Within r2SCAN+rVV10, Dy(OH)₂Cl (P2₁/m, monoclinic) (at 300 kelvin) is found to have an a-axis lattice thermal conductivity of 4.5 W/m-K, a LTC along the b-axis of 7.4 W/m-K and a lattice thermal conductivity κl in the c direction of 3.3 W/m-K.